Simulation summary

Task: estimate the r2SCAN+D3(BJ) result for an antimony substitutional on tellurium (Sb_Te) (site 1 of 4) in trigonal HfTiSe2Te2 in #156 (site fraction 1/12).
Answer: average DOS within approximately ±0.4 eV of the Fermi level 0.359 states/eV per atom